PBE predicts that ZrO2 (Pca21) (+0.75% uniaxial strain along [001]) has a strain energy of 0.604 meV/atom and a σ (uniaxial, tension positive) of 2.331 GPa.
GFN1-xTB (tight binding) gives Pb5SeTe4 (#166) (-1.5% strain applied along the [11-20] axis) a strain energy of 1.125 meV/atom and a σ (uniaxial, tension positive) of -0.813 GPa.
PBE gives Hf2CSi (#166) (ε_biax = +1% in the (0001) plane) a strain energy of 2.402 meV/atom and an average in-plane stress (σ_xx + σ_yy)/2 (tensile > 0) of 2.402 GPa.
EAM (force field) predicts that W3Ag (#10) (ε_biax = -0.5% in the (001) plane) has a strain energy of 1.176 meV/atom and an average in-plane stress (σ_xx + σ_yy)/2 (tensile > 0) of -2.243 GPa.
BLYP gives LaCuOSe (lanthanum copper oxyselenide) (#129) (ε_biax = +2% in the (110) plane) a strain energy of 4.756 meV/atom and an average in-plane stress (σ_xx + σ_yy)/2 (tensile > 0) of 1.970 GPa.
PET-OMat-S (machine-learned potential) gives an isolated sheet of WVS2Te2 (both in-plane lattice constants changed by +1.5%) a strain energy of 5.594 meV/atom and an average in-plane stress (tensile positive) of 1.744 N/m.
SevenNet-l3i5 (machine-learned potential) gives Cu4CoNiSn2 (#38) (+2.4% axial strain along [001] at fixed cross-section) a strain energy of 4.145 meV/atom and a σ (uniaxial, tension positive) of 3.888 GPa.
PET-OMat-S (machine-learned potential) predicts that TaNbAs2 (#44) (ε_biax = -1% in the (001) plane) has a strain energy of 3.476 meV/atom and an average in-plane stress (σ_xx + σ_yy)/2 (tensile > 0) of -3.161 GPa.
PBE+D3(BJ) predicts that Hf3Te4 (#166) (+1.5% biaxial strain in (0001), no Poisson relaxation) (remark: doubtful) has a strain energy of 3.767 meV/atom.
CHGNet 0.3.0 (machine-learned potential) predicts that Ca3Hf3Cd2C2 (#115) (ε_biax = +3% in the (001) plane) has a strain energy of 14.35 meV/atom and an average in-plane stress (σ_xx + σ_yy)/2 (tensile > 0) of 3.442 GPa.
PBEsol predicts that CdF2 (cadmium fluoride) (#136) (ε_biax = -2.4% in the (001) plane) has a strain energy of 5.761 meV/atom and an average in-plane stress (σ_xx + σ_yy)/2 (tensile > 0) of -2.211 GPa.
MACE-MPA-0 (machine-learned potential) gives Mn2Fe3Ni7 (Fmmm) (-0.5% biaxial strain in the (001) plane) a strain energy of 0.698 meV/atom and an average in-plane stress (σ_xx + σ_yy)/2 (tensile > 0) of -1.969 GPa.